Simulation summary

Within DFT (r2SCAN), a (110) slab of TiCo2Al3 (P4/mmm) (6.0 Å film) is found to have an electronic DOS in a window of about ±0.2 eV centered on the Fermi energy of 0.880 states/eV per atom. Within DFT (LDA), a (110) slab of V2WFe (Fm-3m) (8.3 Å film) (remark: doubtful) is found to have an electronic DOS in a window of about ±0.2 eV centered on the Fermi energy of 0.952 states/eV per atom. A (010) slab of CaNi2P4 (Fddd) (9.2 Å film) was studied in optPBE-vdW, where its electronic DOS in a window of about ±0.2 eV centered on the Fermi energy equals 0.460 states/eV per atom. A (100) slab of FeRh2Co (I-4m2) (3.6 Å film) was studied in BLYP, where its electronic DOS in a window of about ±0.2 eV centered on the Fermi energy equals 1.616 states/eV per atom, its spin polarization near the Fermi level equals -30.01 % and its maximum spin magnetic moment on a single atom equals 3.177 μB. Within r2SCAN+SOC, ScZr4N4 (I4/m) is found to have an electronic DOS in a window of about ±0.2 eV centered on the Fermi energy of 0.359 states/eV per atom. Within DFT (r2SCAN), a (10-10) slab of LaPt4Zn2Al (R-3m) (4.9 Å film) (remark: doubtful) is found to have an electronic DOS in a window of about ±0.2 eV centered on the Fermi energy of 0.492 states/eV per atom. Within DFT (LDA), CaRh2GaGe (P4/nmm) is found to have an electronic DOS in a window of about ±0.2 eV centered on the Fermi energy of 0.401 states/eV per atom. A (101) slab of Hf4TaN4 (I4/m) (11.4 Å film) was studied in DFT (r2SCAN), where its electronic DOS in a window of about ±0.2 eV centered on the Fermi energy equals 0.473 states/eV per atom. Within DFT (r2SCAN), a (101) slab of La3Zn2 (I4/mmm) (11.0 Å film) is found to have an electronic DOS in a window of about ±0.2 eV centered on the Fermi energy of 1.107 states/eV per atom. A (101) slab of MnFe2Ni3 (P4/nmm) (9.9 Å film) was studied in DFT (r2SCAN), where its electronic DOS in a window of about ±0.2 eV centered on the Fermi energy equals 0.576 states/eV per atom, its spin polarization near the Fermi level equals -42.77 % and its maximum spin magnetic moment on a single atom equals 4.050 μB. Ir2Co2NiAl5 (P2/m) was studied in optB86b-vdW, where its electronic DOS in a window of about ±0.2 eV centered on the Fermi energy equals 0.419 states/eV per atom. A (101) slab of Ta5VMo4 (P4/mmm) (9.4 Å film) was studied in DFT (r2SCAN), where its electronic DOS in a window of about ±0.2 eV centered on the Fermi energy equals 0.926 states/eV per atom. Within hybrid DFT (HSE06), a (010) slab of Hf3P (Cmcm) (5.1 Å film) is found to have an electronic DOS in a window of about ±0.2 eV centered on the Fermi energy of 0.817 states/eV per atom. Within hybrid DFT (HSE06), a (110) slab of TiTaIr2 (P4/mmm) (6.1 Å film) is found to have an electronic DOS in a window of about ±0.2 eV centered on the Fermi energy of 0.640 states/eV per atom. A (010) slab of Zn2SnAs3 (Cc) (6.1 Å film) was studied in DFT (LDA), where its electronic DOS in a window of about ±0.2 eV centered on the Fermi energy equals 0.876 states/eV per atom. Within r2SCAN+rVV10, the (110) surface of Ti4Co5Ag (P4/mmm) (4.2 Å film) is found to have an electronic DOS in a window of about ±0.2 eV centered on the Fermi energy of 0.979 states/eV per atom.